Computed values

unsupported (111) nanosheet comprising 4 cationic layers of m-Hf0.5Zr0.5O2 (P21/c), plane-by-plane Hf/Zr ordering, uncovered surfaces; HSE06 on r2SCAN+rVV10 geometries (remark: this method missed its lab check; the k-mesh can miss a band edge); ionisation energy (from the bulk band edge, mean of both faces): 7.99 eV
free-standing (001) slab of polar orthorhombic (Pca21) HfO2 with 6 cation layers, polar axis c, 1×2 cell, with 2 × (OH⁻ added on the positive face and H⁺ added on the negative face), doped with 1 N for O and 1 F for O per 52 Å² cell, dopants in the outermost cation layer at the polarization's negative face; r2SCAN+rVV10 (remark: not checked against measurements; sensitive to the arrangement of H; the k-mesh can miss a band edge); ionisation energy (polarization's positive face): 6.89 eV; ionisation energy (polarization's negative face): 6.72 eV; electron affinity (polarization's positive face): 2.77 eV; electron affinity (polarization's negative face): 2.61 eV; theoretical band gap (counting any surface states): 4.1 eV
a free-standing (001) film of 8 cation layers cut from polar orthorhombic (Pca21) ZrO2, polar axis c, with 1 × (F⁻ added on the positive face and O replaced by F on the negative face) per 27 Å² cell; r2SCAN+rVV10 (remark: not checked against measurements; the k-mesh can miss a band edge); ionisation energy (polarization's positive face): 6.37 eV; ionisation energy (polarization's negative face): 7.30 eV; electron affinity (polarization's positive face): 2.70 eV; electron affinity (polarization's negative face): 3.63 eV; theoretical band gap (counting any surface states): 3.7 eV